Relaxed structures from a DFT study of the reaction GaCH3* → Ga* + CH3* (decomposition of an adsorbed fragment; the group's CH3 moves to a surface Ge atom that is two bonds from its site) bridging the two atoms of one dimer (Si and Si) on otherwise clean Si0.5Ge0.5(001)-2×1, strained to the lattice of Si (−2.0%)

They can include metastable forms and reference structures, such as a clean host or a free molecule. Learned potentials proposed many of the starting structures, and made any amorphous part.

A slab (CGaGe55H35Si57), relaxed in r2SCAN+rVV10 with the first 64 atoms held:
149
Lattice="15.3748 0 0 0 15.3748 0 0 0 27.5" pbc="T T F"
H 1.922 0.803 6.033
H 5.766 0.766 6
H 9.609 0.803 6.033
H 13.453 0.766 6
H 1.922 3.04 6.033
H 9.609 3.04 6.033
H 5.766 3.078 6
H 13.453 3.078 6
H 1.922 4.647 6.033
H 5.766 4.647 6.033
H 9.609 4.61 6
H 13.453 4.61 6
H 1.922 6.884 6.033
H 5.766 6.884 6.033
H 9.609 6.921 6
H 13.453 6.921 6
H 1.922 8.453 6
H 5.766 8.453 6
H 9.609 8.453 6
H 13.453 8.491 6.033
H 13.453 10.728 6.033
H 1.922 10.765 6
H 5.766 10.765 6
H 9.609 10.765 6
H 1.922 12.335 6.033
H 5.766 12.335 6.033
H 9.609 12.297 6
H 13.453 12.335 6.033
H 1.922 14.571 6.033
H 5.766 14.571 6.033
H 9.609 14.609 6
H 13.453 14.571 6.033
Si 1.922 1.922 7.018
Ge 5.766 1.922 7.018
Si 9.609 1.922 7.018
Ge 13.453 1.922 7.018
Si 1.922 5.766 7.018
Si 5.766 5.766 7.018
Ge 9.609 5.766 7.018
Ge 13.453 5.766 7.018
Ge 1.922 9.609 7.018
Ge 5.766 9.609 7.018
Ge 9.609 9.609 7.018
Si 13.453 9.609 7.018
Si 1.922 13.453 7.018
Si 5.766 13.453 7.018
Ge 9.609 13.453 7.018
Si 13.453 13.453 7.018
Si 0 1.922 8.424
Ge 3.844 1.922 8.424
Si 7.687 1.922 8.424
Ge 11.531 1.922 8.424
Ge 0 5.766 8.424
Si 3.844 5.766 8.424
Ge 7.687 5.766 8.424
Ge 11.531 5.766 8.424
Ge 0 9.609 8.424
Si 3.844 9.609 8.424
Si 7.687 9.609 8.424
Si 11.531 9.609 8.424
Ge 0 13.453 8.424
Ge 3.844 13.453 8.424
Si 7.687 13.453 8.424
Si 11.531 13.453 8.424
Si 7.675 0 9.784
Si 15.331 0.028 9.807
Ge 7.65 3.817 9.831
Si 11.582 3.842 9.83
Ge 15.319 3.816 9.847
Si 3.878 3.867 9.781
Ge 3.854 7.687 9.828
Ge 11.552 7.717 9.84
Si 15.363 7.686 9.816
Ge 3.867 11.503 9.828
Si 7.692 11.53 9.777
Si 11.544 11.534 9.781
Si 15.356 11.536 9.821
Ge 7.681 7.709 9.859
Ge 11.561 15.345 9.855
Ge 3.846 15.372 9.878
Si 1.856 0.027 11.146
Ge 1.969 3.815 11.145
Si 1.884 7.716 11.137
Si 1.9 11.512 11.12
Si 9.614 11.527 11.1
Si 9.571 15.353 11.137
Ge 9.637 3.792 11.164
Si 9.63 7.706 11.193
Si 13.485 0.013 11.289
Ge 5.72 3.843 11.307
Si 13.421 3.827 11.307
Ge 13.494 7.717 11.302
Ge 5.817 11.516 11.285
Ge 13.446 11.559 11.278
Ge 5.809 15.361 11.323
Ge 5.758 7.695 11.367
Si 1.919 1.894 12.522
Si 9.589 1.853 12.516
Ge 1.916 5.791 12.535
Si 1.904 9.626 12.464
Si 9.574 9.638 12.476
Ge 1.902 13.448 12.497
Si 9.578 13.436 12.457
Ge 9.601 5.76 12.555
Si 13.435 1.923 12.681
Si 13.503 9.643 12.725
Si 13.488 13.498 12.71
Ge 5.717 1.916 12.801
Ge 5.763 5.747 12.831
Ge 13.498 5.751 12.765
Ge 5.768 9.634 12.837
Ge 5.789 13.423 12.811
Ge 11.454 1.842 14.03
Ge 0.035 1.872 14.033
Si 0.104 9.549 14
Ge 11.47 9.566 13.983
Si 3.674 9.699 14.026
Ge 11.456 13.65 13.992
Si 3.686 1.992 14.076
Ge 7.772 2 14.129
Si 0.093 5.923 14.121
Si 7.843 9.726 14.053
Si 3.743 13.265 14.081
Si 7.837 13.311 14.07
Si 0.04 13.582 14.073
Ge 3.758 5.629 14.22
Ge 7.797 5.661 14.175
Ge 11.498 5.849 14.165
Si 0.943 3.897 14.844
Si 2.798 7.692 14.811
Si 0.938 11.574 14.777
Si 8.701 15.328 14.828
Si 10.537 3.842 14.869
Ge 10.534 11.6 14.857
Ge 2.859 15.304 14.881
Si 8.37 7.748 15.18
Si 10.802 7.768 15.389
Si 0.571 7.774 15.526
Si 8.251 11.514 15.571
Ge 0.477 0.008 15.688
Ge 10.981 0.027 15.703
Ge 3.198 3.737 15.747
Ge 3.207 11.476 15.658
Ge 8.289 3.81 15.792
Ga 9.302 7.947 17.337
C 9.471 8.074 19.268
H 9.642 9.121 19.525
H 10.323 7.486 19.607
H 8.559 7.733 19.755

A slab (CGaGe55H35Si57), relaxed in r2SCAN+rVV10 with the first 64 atoms held:
149
Lattice="15.3748 0 0 0 15.3748 0 0 0 27.5" pbc="T T F"
H 1.922 0.803 6.033
H 5.766 0.766 6
H 9.609 0.803 6.033
H 13.453 0.766 6
H 1.922 3.04 6.033
H 9.609 3.04 6.033
H 5.766 3.078 6
H 13.453 3.078 6
H 1.922 4.647 6.033
H 5.766 4.647 6.033
H 9.609 4.61 6
H 13.453 4.61 6
H 1.922 6.884 6.033
H 5.766 6.884 6.033
H 9.609 6.921 6
H 13.453 6.921 6
H 1.922 8.453 6
H 5.766 8.453 6
H 9.609 8.453 6
H 13.453 8.491 6.033
H 13.453 10.728 6.033
H 1.922 10.765 6
H 5.766 10.765 6
H 9.609 10.765 6
H 1.922 12.335 6.033
H 5.766 12.335 6.033
H 9.609 12.297 6
H 13.453 12.335 6.033
H 1.922 14.571 6.033
H 5.766 14.571 6.033
H 9.609 14.609 6
H 13.453 14.571 6.033
Si 1.922 1.922 7.018
Ge 5.766 1.922 7.018
Si 9.609 1.922 7.018
Ge 13.453 1.922 7.018
Si 1.922 5.766 7.018
Si 5.766 5.766 7.018
Ge 9.609 5.766 7.018
Ge 13.453 5.766 7.018
Ge 1.922 9.609 7.018
Ge 5.766 9.609 7.018
Ge 9.609 9.609 7.018
Si 13.453 9.609 7.018
Si 1.922 13.453 7.018
Si 5.766 13.453 7.018
Ge 9.609 13.453 7.018
Si 13.453 13.453 7.018
Si 0 1.922 8.424
Ge 3.844 1.922 8.424
Si 7.687 1.922 8.424
Ge 11.531 1.922 8.424
Ge 0 5.766 8.424
Si 3.844 5.766 8.424
Ge 7.687 5.766 8.424
Ge 11.531 5.766 8.424
Ge 0 9.609 8.424
Si 3.844 9.609 8.424
Si 7.687 9.609 8.424
Si 11.531 9.609 8.424
Ge 0 13.453 8.424
Ge 3.844 13.453 8.424
Si 7.687 13.453 8.424
Si 11.531 13.453 8.424
Si 15.324 0.026 9.813
Ge 7.65 3.821 9.836
Si 11.576 3.849 9.84
Ge 15.317 3.817 9.848
Si 3.884 3.868 9.785
Ge 3.847 7.684 9.821
Ge 11.557 7.716 9.84
Si 15.368 7.684 9.811
Ge 3.863 11.503 9.829
Si 7.68 11.532 9.763
Si 11.558 11.535 9.773
Si 15.357 11.537 9.818
Si 7.685 15.373 9.794
Ge 7.681 7.705 9.855
Ge 11.557 15.344 9.862
Ge 3.841 15.373 9.878
Si 1.853 0.023 11.149
Ge 1.97 3.81 11.143
Si 1.885 7.713 11.136
Si 1.897 11.509 11.121
Si 9.609 11.565 11.055
Ge 9.626 3.811 11.184
Si 9.628 7.721 11.187
Si 9.577 15.347 11.166
Ge 5.726 3.839 11.323
Si 13.421 3.824 11.313
Ge 5.754 7.684 11.35
Ge 13.503 7.712 11.295
Ge 5.816 11.517 11.283
Ge 13.458 11.567 11.279
Ge 5.807 15.362 11.316
Si 13.478 15.372 11.302
Si 9.572 9.681 12.407
Si 1.926 1.893 12.524
Si 9.595 1.865 12.528
Ge 1.931 5.788 12.531
Si 1.893 9.621 12.464
Ge 1.902 13.442 12.5
Si 9.639 13.417 12.475
Ge 9.652 5.801 12.598
Si 13.441 1.917 12.681
Si 13.486 9.636 12.704
Si 13.463 13.489 12.742
Ge 5.73 1.907 12.813
Ge 5.777 5.757 12.842
Ge 13.517 5.75 12.768
Ge 5.735 9.616 12.811
Ge 5.786 13.426 12.803
Ge 11.414 9.689 13.882
Ge 11.467 1.839 14.035
Ge 0.04 1.866 14.037
Si 0.081 9.548 13.993
Si 3.658 9.695 14.029
Si 7.83 9.684 13.986
Si 7.855 13.351 14.026
Si 3.693 1.988 14.078
Ge 7.787 1.989 14.144
Si 0.111 5.92 14.118
Si 3.744 13.264 14.082
Ge 11.443 13.468 14.054
Si 0.036 13.575 14.07
Ge 3.763 5.631 14.225
Ge 11.559 5.892 14.22
Ge 7.786 5.631 14.257
Si 0.953 3.89 14.844
Si 2.784 7.69 14.816
Si 8.717 7.712 14.835
Si 0.917 11.565 14.79
Si 8.757 15.331 14.837
Si 10.598 3.858 14.891
Ge 2.861 15.302 14.884
Si 8.509 11.499 15.327
Si 0.549 7.779 15.521
Si 10.952 7.864 15.45
Ge 10.96 11.528 15.53
Ge 3.209 3.734 15.749
Ge 3.199 11.474 15.66
Ge 11.024 15.349 15.67
Ge 0.479 15.373 15.688
Ge 8.343 3.771 15.83
Ga 12.647 9.686 16.456
H 6.556 11.508 16.883
C 7.641 11.485 17.001
H 7.911 10.585 17.558
H 7.945 12.354 17.589

A slab (CGaGe55H35Si57), relaxed in r2SCAN+rVV10 with the first 64 atoms held:
149
Lattice="15.3748 0 0 0 15.3748 0 0 0 27.5" pbc="T T F"
H 1.922 0.803 6.033
H 5.766 0.766 6
H 9.609 0.803 6.033
H 13.453 0.766 6
H 1.922 3.04 6.033
H 9.609 3.04 6.033
H 5.766 3.078 6
H 13.453 3.078 6
H 1.922 4.647 6.033
H 5.766 4.647 6.033
H 9.609 4.61 6
H 13.453 4.61 6
H 1.922 6.884 6.033
H 5.766 6.884 6.033
H 9.609 6.921 6
H 13.453 6.921 6
H 1.922 8.453 6
H 5.766 8.453 6
H 9.609 8.453 6
H 13.453 8.491 6.033
H 13.453 10.728 6.033
H 1.922 10.765 6
H 5.766 10.765 6
H 9.609 10.765 6
H 1.922 12.335 6.033
H 5.766 12.335 6.033
H 9.609 12.297 6
H 13.453 12.335 6.033
H 1.922 14.571 6.033
H 5.766 14.571 6.033
H 9.609 14.609 6
H 13.453 14.571 6.033
Si 1.922 1.922 7.018
Ge 5.766 1.922 7.018
Si 9.609 1.922 7.018
Ge 13.453 1.922 7.018
Si 1.922 5.766 7.018
Si 5.766 5.766 7.018
Ge 9.609 5.766 7.018
Ge 13.453 5.766 7.018
Ge 1.922 9.609 7.018
Ge 5.766 9.609 7.018
Ge 9.609 9.609 7.018
Si 13.453 9.609 7.018
Si 1.922 13.453 7.018
Si 5.766 13.453 7.018
Ge 9.609 13.453 7.018
Si 13.453 13.453 7.018
Si 0 1.922 8.424
Ge 3.844 1.922 8.424
Si 7.687 1.922 8.424
Ge 11.531 1.922 8.424
Ge 0 5.766 8.424
Si 3.844 5.766 8.424
Ge 7.687 5.766 8.424
Ge 11.531 5.766 8.424
Ge 0 9.609 8.424
Si 3.844 9.609 8.424
Si 7.687 9.609 8.424
Si 11.531 9.609 8.424
Ge 0 13.453 8.424
Ge 3.844 13.453 8.424
Si 7.687 13.453 8.424
Si 11.531 13.453 8.424
Si 15.324 0.026 9.813
Ge 7.651 3.821 9.836
Si 11.576 3.848 9.84
Ge 15.317 3.817 9.848
Si 3.884 3.868 9.786
Ge 3.847 7.684 9.82
Ge 11.556 7.716 9.839
Si 15.367 7.683 9.811
Ge 3.864 11.503 9.83
Si 7.681 11.533 9.764
Si 11.558 11.535 9.773
Si 15.357 11.537 9.818
Si 7.685 15.373 9.794
Ge 7.681 7.705 9.854
Ge 11.557 15.344 9.862
Ge 3.841 15.373 9.877
Si 1.853 0.024 11.149
Ge 1.97 3.81 11.143
Si 1.885 7.713 11.136
Si 1.897 11.508 11.121
Si 9.61 11.567 11.055
Ge 9.627 3.814 11.185
Si 9.628 7.723 11.186
Si 9.577 15.348 11.166
Ge 5.727 3.838 11.323
Si 13.421 3.824 11.313
Ge 5.753 7.684 11.349
Ge 13.503 7.711 11.295
Ge 5.816 11.517 11.283
Ge 13.457 11.567 11.278
Ge 5.806 15.362 11.316
Si 13.478 15.372 11.302
Si 9.572 9.682 12.406
Si 1.926 1.892 12.525
Si 9.596 1.866 12.527
Ge 1.931 5.789 12.531
Si 1.893 9.621 12.464
Ge 1.903 13.442 12.499
Si 9.639 13.419 12.476
Ge 9.653 5.804 12.599
Si 13.441 1.916 12.681
Si 13.486 9.636 12.703
Si 13.463 13.489 12.741
Ge 5.73 1.907 12.814
Ge 13.516 5.75 12.769
Ge 5.776 5.757 12.842
Ge 5.735 9.615 12.811
Ge 5.786 13.427 12.802
Ge 11.414 9.685 13.881
Ge 11.467 1.838 14.036
Ge 0.04 1.865 14.037
Si 0.081 9.547 13.993
Si 3.658 9.695 14.029
Si 7.831 9.68 13.985
Si 7.854 13.348 14.026
Si 3.694 1.988 14.079
Ge 7.789 1.985 14.143
Si 0.111 5.92 14.117
Si 3.744 13.264 14.081
Ge 11.443 13.468 14.055
Si 0.037 13.575 14.068
Ge 3.763 5.632 14.225
Ge 11.558 5.891 14.221
Ge 7.786 5.628 14.256
Si 0.953 3.89 14.844
Si 2.782 7.691 14.816
Si 8.714 7.708 14.838
Si 0.917 11.565 14.789
Si 8.758 15.327 14.839
Si 10.597 3.856 14.891
Ge 2.86 15.302 14.884
Si 8.507 11.495 15.325
Si 0.547 7.779 15.523
Si 10.95 7.863 15.452
Ge 10.957 11.526 15.527
Ge 3.208 3.734 15.748
Ge 3.198 11.474 15.66
Ge 11.025 15.348 15.672
Ge 0.479 15.371 15.688
Ge 8.342 3.767 15.828
Ga 12.648 9.693 16.45
H 6.557 11.477 16.885
C 7.643 11.479 17.001
H 7.933 10.591 17.566
H 7.928 12.36 17.58
